Crystal; Space group; Case; Functional; Remark; Result
MnPt; P4/mmm; (100) surface, ending in Pt over Mn and, on the other side, ending in Mn over Pt; DFT-r2SCAN; -; "mean surface energy 2.19 J/m²; mean tensile surface stress averaged over directions 1.1 N/m"
SrSe2O5; P-1; (001) surface, ending in O over Se; DFT-r2SCAN; -; surface energy 0.24 J/m²
BaCoO2; P3121; (10-10) surface, ending in CoO over Ba; r2SCAN+U; -; surface energy 1.06 J/m²
trigonal Zr6CO; P-31c, No. 163; (10-11) face, top layer Zr, then Zr, Zr and Zr and, on the other side, top layer Zr, then O; DFT-r2SCAN; -; "mean surface energy 1.91 J/m²; mean tensile surface stress averaged over directions 1.6 N/m"
cubic Cs2GeCl6; Fm-3m, No. 225; Ga-for-Ge substitution; DFT-HSE06; further charges may be stable; "transition level above valence band (+1/-1) 1.33 eV; transition level below conduction band (+1/-1) 2.14 eV"
tetragonal Rb2CoF4; I4/mmm, No. 139; (1 0 0) face, top layer Rb2CoF4, then Rb2CoF4; r2SCAN+U; -; moment within spheres of topmost atoms (Co) 2.57 μB
tetragonal Hg4BeSe5; I-4, No. 82; Li-for-Be substitution; DFT-HSE06; further charges may be stable; "transition level above valence band (+1/-1) 0.06 eV; transition level below conduction band (+1/-1) 0.56 eV"
trigonal MgGeTeO6; P-31c, No. 163; N-for-O substitution; DD-RSH-CAM; -; "transition level above valence band (+3/+2) 2.23 eV; transition level below conduction band (+3/+2) 4.36 eV; transition level above valence band (0/-1) 4.54 eV; transition level below conduction band (0/-1) 2.05 eV"
Ba8Pt5; Amm2; (011) surface, ending in Ba over Ba and Pt; DFT-r2SCAN; -; work function 2.42 eV
tetragonal Zn5TeSe4; I-4m2, No. 119; (1 0 0) face, top layer Zn5TeSe4, then Zn5TeSe4, from the bulk band edges; DFT-r2SCAN; -; ionization potential 5.59 eV
tetragonal Zr3GeO8; I-42m, No. 121; Nb-for-Zr substitution, at (0, 0, 0), Wyckoff 2a; DFT-HSE06; -; "transition level above valence band (+1/0) 3.17 eV; transition level below conduction band (+1/0) 2.55 eV; transition level above valence band (0/-1) 4.80 eV; transition level below conduction band (0/-1) 0.92 eV"
rhombohedral CdAlSbS; R3m, No. 160; C-for-Sb substitution, Δμ at the growth limit of lowest defect ΔHf; r2SCAN+rVV10 with HSE06 band edges; -; "formation energy with Fermi level at valence band top (charge 0) 3.04 eV; formation energy with Fermi level at valence band top (charge -1) 3.09 eV"
NiRh2S4; Fd-3m; (110) surface, ending in Rh0.25S0.5 (out of RhS2) over NiRhS2 and, on the other side, ending in Rh0.75S1.5 (out of RhS2) over NiRhS2; DFT-r2SCAN; -; "mean surface energy 1.09 J/m²; mean tensile surface stress averaged over directions 0.6 N/m"
tetragonal TaV2O6; P4_2/mnm, No. 136; -; DFT-r2SCAN; -; "site moments (Ta) 0.04 μB; site moments (V) 1.20 μB"
MoSi2-type Ti2Zn; -; (1 0 1) face, top layer Ti, then Zn; DFT-r2SCAN; -; surface energy 2.10 J/m²
sarcopside-type Ni3(PO4)2; P2_1/c, No. 14; (1 0 1) face, top layer 2 O, then P, from the bulk band edges; DFT-HSE06; -; electron affinity 4.04 eV
monoclinic DyP5; P2_1/m, No. 11; (0 1 0) face, top layer half a layer of DyP, then P, from the bulk band edges; DFT-HSE06; 4f levels left out; electron affinity 4.43 eV
monoclinic AgMoO2(PO4); P2_1/c, No. 14; Ag vacancy, Wyckoff 4e, x = 0.08, y = 0.21, z = 0.13; r2SCAN with HSE06 band edges; further charges may be stable; "unpaired electrons (charge 0) 1; unpaired electrons (charge -1) 0.00"
hexagonal W2Se3S; P-6m2, No. 187; (0001) face, top layer S, then W and, on the other side, top layer Se, then W, Se, Se, W, Se and Se; r2SCAN+rVV10; -; "mean surface energy 0.20 J/m²; cleavage energy 24.5 meV/Å²; mean tensile surface stress averaged over directions 0.0 N/m"
2H-MoSeS; P6_3mc, No. 186; -; r2SCAN+rVV10 with HSE06 band edges; -; "p type limit above valence band -1.42 eV; n type limit below conduction band -0.93 eV"
SiC; P63mc; Hf migration by the interstitial mechanism, 4H, charge 0; DFT-r2SCAN; The lowest form's or the saddle's largest moves, in the smaller cell and then in HSE06, add up to over 0.8 Å, so HSE06's value is less sure; "migration barrier (within the (0 0 1) plane) 1.98 eV; upper bound on the migration barrier (in all three dimensions) 2.44 eV"
SrMg4Pd; Pmma; (100) surface, ending in half a plane of Mg over Mg and SrMgPd; DFT-r2SCAN; -; work function 3.29 eV
triclinic AmSe2I2; P-1, No. 2; -; r2SCAN+rVV10; -; "exfoliation energy 14.5 meV/Å²; exfoliation energy 73 meV/atom; layer states at Fermi level 0.21 per eV per atom; layer band overlap 0.05 eV"
hexagonal CaGa2P2; P6_3/mmc, No. 194; Ca vacancy, Δμ at the growth limit of lowest defect ΔHf; r2SCAN with HSE06 band edges; further charges may be stable; formation energy with Fermi level at valence band top (charge -2) 0.72 eV
hexagonal Ba3Fe2PtO9; P6_3mc, No. 186; (10-10) face, top layer half a layer of Ba2Fe2, then O, from the bulk band edges; DFT-r2SCAN; -; ionization potential 3.82 eV
monoclinic ZnSnSbP; Cc, No. 9; (0 1 0) face, top layer SnSb, then P; r2SCAN+rVV10; -; "outer atoms move out from slab middle (Sn) -0.48 Å; outer atoms move out from slab middle (Sb) 0.18 Å"
cubic SrMgNiH4; P2_13, No. 198; H vacancy, at (0.93, 0.93, 0.93), Wyckoff 4a; DFT-HSE06; further charges may be stable; "transition level above valence band (+1/0) 1.27 eV; transition level below conduction band (+1/0) 1.52 eV; transition level above valence band (0/-1) 2.09 eV; transition level below conduction band (0/-1) 0.71 eV"
tetragonal Ba7SrTi8O24; I4mm, No. 107; O diffusion via vacancies, ion charge: -2, path: the easiest; HSE06 on a learned potential's paths; -; migration barrier 0.56 eV
yavapaiite-type BaGe(PO4)2; -; Tb-for-Ba substitution, Δμ at the growth limit of lowest defect ΔHf; r2SCAN with HSE06 band edges; -; "formation energy with Fermi level at valence band top (charge +1) -1.27 eV; formation energy with Fermi level at valence band top (charge -1) 7.51 eV"
alpha-quartz SiO2; P3221; B on Si's site next to interstitial F; DFT-r2SCAN; "B_Si–F_i(0) can rearrange into a lower defect; B_Si–F_i can rearrange into a lower defect"; transition level above valence band (0/-1) 2.84 eV
monoclinic Mg8Ir2Au; C2/m, No. 12; (1 1 2) face, top layer Mg, then Mg6Ir2Au; DFT-r2SCAN; -; tensile surface stress averaged over directions 0.7 N/m
wurtzite ZnO; P63mc; N on O's site next to interstitial H; DFT-HSE06; "N_O–H_i(+4) may not be converged; the host may rearrange around N_O(+3)"; binding energy (positive if they attract) (N_O(+3) + H_i(+1) → N_O–H_i(+4)) -1.03 eV